With HSE, we obtain for Y5As4P (I4/m) a computed band gap of 0.0 eV. Calculations on Y2Ni (Pnma) with r²SCAN yield a computed band gap of 0.0 eV. Calculations on LaMgAg (P-62m) with r²SCAN yield a mean Bader basin volume (La) of 26.6 Å³, a mean Bader basin volume (Mg) of 12.0 Å³ and a mean Bader basin volume (Ag) of 40.4 Å³. With r²SCAN, we obtain for TiV2Ga3 (Cmmm) an electrons per atom (filled shells, Ti 3d) of 3.0, a band centre from the Fermi level (filled shells, Ti 3d) of -1.78 eV, an electrons per atom (filled shells, V 3d) of 3.9, a band centre from the Fermi level (filled shells, V 3d) of -1.86 eV, an electrons per atom (filled shells, Ga 4s) of 1.1 and a band centre from the Fermi level (filled shells, Ga 4s) of -7.37 eV. Calculations on VMoPd3 (C2/m, monoclinic) with r²SCAN yield a formation energy of -0.1 eV/atom. Calculations on AgV3O8 (C2/m, monoclinic) with r²SCAN yield an electron mass (along b) of 0.73 m_e and an electron mass (along a) of 1.4 m_e. With r²SCAN, we obtain for Sr3Ir2Ga2 (Pbcm, orthorhombic) a states at the Fermi level of 0.37 per eV per atom. Experimentally, ZnV2O6 (C2) has a density of 4.38 g/cm³ (single crystal, X-ray density). With r²SCAN, we obtain for ZnV2O6 (P-1) an energy above hull of 10 meV/atom, a cohesive energy of 5.42 eV/atom and a density of 4.36 g/cm³. Calculations on CaLaAuTe3 (P2_1/m, monoclinic) with r2SCAN+rVV10 yield a volume of 32 Å³/atom. With r2SCAN+rVV10, we obtain for Ba2LaS3 (P-3m1, trigonal) a nearest neighbours (La–S) of 2.97 Å and a nearest neighbours (Ba–S) of 3.13 Å. Calculations on Ca2Au3GaGe4 (P-4m2, tetragonal) with r²SCAN yield a field gradient Vzz (Ca) of 1.41 ×10²¹ V/m², a field gradient's asymmetry (Ca) of 0.16, a quadrupole coupling size (Ca) of 1.39 MHz, a highest NQR line (Ca) of 0.296 MHz, a field gradient Vzz (Ga) of -5.56 ×10²¹ V/m² and a field gradient's asymmetry (Ga) of 0.00. Calculations on C2H14N2O6P2 (P2_1/c, monoclinic) with r2SCAN+rVV10 yield an electrons per atom (filled shells, O 2p) of 5.0, a band centre from the valence band top (filled shells, O 2p) of -2.30 eV, an electrons per atom (filled shells, N 2p) of 3.9 and a band centre from the valence band top (filled shells, N 2p) of -6.28 eV.